First-principles data

| formula | space group | case | method | result |
|---|---|---|---|---|
| Cu2NiO4 | I41/a | - | r²SCAN+U | formation energy -0.8 eV/atom |
| BaZrGe2O7 | C2 | at 600 K | r2SCAN | frequency below which heat is carried (50%) 68 cm-1; frequency below which heat is carried (90%) 266 cm-1 |